DFT results

According to DFT-r2SCAN, orthorhombic ThSm3N4 [Cmmm, orthorhombic] has a shear modulus μ of 105 GPa and an elastic modulus of 261 GPa.
According to DFT-r2SCAN, triclinic Rh7Te10 [P-1, triclinic] has a shear modulus μ of 37 GPa and an elastic modulus of 96 GPa.
According to DFT-r2SCAN, tetragonal Cu6CaSi2 [P4/mmm, tetragonal] has a shear modulus μ of 55 GPa and an elastic modulus of 142 GPa.
At the DFT-r2SCAN level, tetragonal GaAu3Pd4 [I4/mmm, tetragonal] shows a shear modulus μ of 40 GPa and an elastic modulus of 111 GPa.
According to r2SCAN+U, Sr7W16AsO48 [P1] has a shear modulus μ of 37 GPa and an elastic modulus of 97 GPa.
At the DFT-r2SCAN level, tetragonal CdSb2O4 [P42/mbc, tetragonal] shows a shear modulus μ of 12 GPa and an elastic modulus of 33 GPa.
At the DFT-r2SCAN level, tetragonal Sc2Sr3O5Br2 [I4/mmm, tetragonal] shows a shear modulus μ of 37 GPa and an elastic modulus of 88 GPa.
According to DFT-r2SCAN, Mn2Pd3 [I4/mmm] has a shear modulus μ of 63 GPa and an elastic modulus of 166 GPa.
At the DFT-r2SCAN level, tetragonal titanium(III) oxyfluoride (TiOF) [P4/mmm, tetragonal] shows a shear modulus μ of 104 GPa and an elastic modulus of 266 GPa.
At the DFT-r2SCAN level, Li2HfO3 [Cmmm] shows a shear modulus μ of 48 GPa and an elastic modulus of 128 GPa.
According to DFT-r2SCAN, Hf15ZrC8N8 [P1] has a shear modulus μ of 199 GPa and an elastic modulus of 476 GPa.
According to DFT-r2SCAN, WGe2 [I4/mmm] has a shear modulus μ of 156 GPa and an elastic modulus of 368 GPa.
At the DFT-r2SCAN level, Ti5Mn7 [P-3m1] (no spin) shows a shear modulus μ of 44.7 GPa and an elastic modulus of 125 GPa.
According to DFT-r2SCAN, Ca2Al7 [R-3m] has a shear modulus μ of 33 GPa and an elastic modulus of 85 GPa.
According to DFT-r2SCAN, orthorhombic Ag5PtCa6 [Cmmm, orthorhombic] has a shear modulus μ of 17 GPa and an elastic modulus of 44 GPa.
At the DFT-r2SCAN level, orthorhombic V3CAs [Cmcm, orthorhombic] shows a shear modulus μ of 87 GPa and an elastic modulus of 229 GPa.
At the DFT-PBEsol level, MAX-phase GaV2N shows a shear modulus μ of 113 GPa and an elastic modulus of 283 GPa.
At the DFT-r2SCAN level, rhombohedral MgB [R-3m, rhombohedral] shows a shear modulus μ of 65 GPa and an elastic modulus of 159 GPa.
According to r2SCAN+rVV10, padmaite (PdBiSe) has a shear modulus μ of 32 GPa and an elastic modulus of 87 GPa.
According to r2SCAN+U, rhombohedral WTaAgO6 [R3, rhombohedral] has a shear modulus μ of 29 GPa and an elastic modulus of 82 GPa.
According to DFT-r2SCAN, orthorhombic Ta3Zr2Si4 [Pnma, orthorhombic] has a shear modulus μ of 116 GPa and an elastic modulus of 289 GPa.
According to DFT-r2SCAN, orthorhombic AuLa [Pnma, orthorhombic] has a shear modulus μ of 18 GPa and an elastic modulus of 50 GPa.
According to DFT-r2SCAN, tetragonal Ta4HfAs4 [I4/m, tetragonal] has a shear modulus μ of 70 GPa and an elastic modulus of 177 GPa.
According to DFT-r2SCAN, cubic CuRuNiSi [F-43m, cubic] has a shear modulus μ of 81 GPa and an elastic modulus of 218 GPa.